First-principles data

Calculations on a C atom (in C2H6N; bonded to 3 H and N; one of 2 alike) of the adsorbed product of the step ZrCp(NMe2)3 → Zr(C5H5)(NMe2)2* + NMe2* on bare wurtzite ZnO(10-10) (coverage 0.75 per nm²) with HSE06 ΔSCF on r²SCAN+rVV10 geometries (remark: its lab check passed, but had no case like this; the product may have lower forms) yield a core-level C 1s binding energy (from the vacuum level of the adsorbate-free surface, calibrated to one measured line) of 290.12 eV.